crystal	symmetry	system	theory	result
ScRu6P4	P-6m2	(11-21) surface	DFT (r2SCAN)	γ_surf 2.1 J/m²
SrGa2Sb2O7	R32	-	G0W0 from r²SCAN	calculated direct–fundamental quasiparticle gap difference (G₀W₀, electron–hole interaction neglected) 0.13 eV
silver aluminum ditelluride	I-42d	-	an independent-particle absorption spectrum (r²SCAN+rVV10, shifted to HSE06's gap)	calculated absorption onset offset E_onset − E_g 0.18 eV; optical birefringence at 589 nm 0.026; n(589 nm) 3.07
Fe2WO6 (iron tungsten oxide)	P4_2/mnm	-	Boltzmann equation in r²SCAN+U	proportion of κ_lat due to intermode phonon tunnelling at 300 K (Boltzmann transport, r²SCAN+U) 8.80 %; average frequency-normalised phonon broadening at 300 K from r2SCAN+U Boltzmann transport calculations 3.43 %
Ca3CdO4 (calcium cadmium oxide)	Cmmm	-	r²SCAN0	formation energy per atom -2.7 eV atom⁻¹
silinaite (NaLiSi2O5·2H2O)	-	(100) facet	DFT (r2SCAN)	γ_surf 0.6 J/m²
ZrTiIr	I4mm	spin-orbit: if heavy	the bands' velocities (r²SCAN, with PBEsol's spin-orbit correction)	plasma frequency (r2SCAN, with any SOC correction) 3.87 eV
WOs3	P63/mmc	-	DFT (r2SCAN)	calculated energy band gap 0.0 eV